Calculated properties

crystal & functional & log10 of the gate leakage in A/cm² \\
\hline
gate stack of 2 nm HfO$_{2}$ on 1.3 nm SiO$_{2}$ with isolated Sn dopants in the HfO$_{2}$ & HSE06 trap levels in a multiphonon trap-assisted tunnelling and Tsu-Esaki device model & -2.94 \\